Calculated properties

According to DFT (r2SCAN), Ta₆Mo₅Ir (space group Immm, #71) has an average Ta Bader charge of 0.76 e, an average Mo Bader charge of -0.52 e and an average Ir Bader charge of -1.94 e.